With HSE06 on r²SCAN geometries, we obtain for a Zn atom (bonded to 4 O; 3.74 Å from the defect) at interstitial H (charge -1; as a hydroxyl; nearest metals Ga at 2.4 Å, Zn at 2.6 Å, In at 2.8 Å, Zn at 3.3 Å and Zn at 3.4 Å) in low-density a-InGaZnO$_4$ model with ρ = 4.75 g·cm⁻³ (remark: such values missed their lab check; a learned potential made the glass; metals trap two of the electrons, and in HSE06 such forms are almost never as stable as charge +1; includes a lasting rearrangement of the glass) a ⁶⁷Zn quadrupole coupling constant (C_Q) of -9.7 MHz.